Simulation summary

When the reaction BCl2* + H* → BCl* + HCl(g) (elimination from an adsorbed fragment; the group's Cl leaves with the other site's H, and its B atom bonds to that site) at neighbouring atoms of two dimers in one row (Ge-BCl2 and Ge-H) on 2×1-reconstructed Ge(001), otherwise H-terminated (2.56 nm² cell) is calculated with r2SCAN+rVV10, the r(B-Ge), bond formed, in the product geometry is 2.09 Å.